Computed values

Q: What does r²SCAN give for an O atom (neighbours Ga at 1.81 Å (which has 4 O), Zn at 1.94 Å (5 O), Zn at 1.99 Å (3 O); 2.85 Å from the defect) at an O vacancy (charge 0; the missing O was bonded to 1 In, 1 Ga and 1 Zn; nearest metals In at 1.7 Å, Zn at 2.0 Å, Ga at 2.1 Å, Zn at 2.8 Å and Ga at 3.1 Å) in amorphous InGaZnO4 (cooled at 3 K/ps) (remark: such values missed their lab check; a learned potential made the glass; it may ionize in a larger cell)?
A: The ¹⁷O quadrupole coupling constant (C_Q) is 4.63 MHz and the asymmetry parameter of the nuclear quadrupole interaction is 0.54.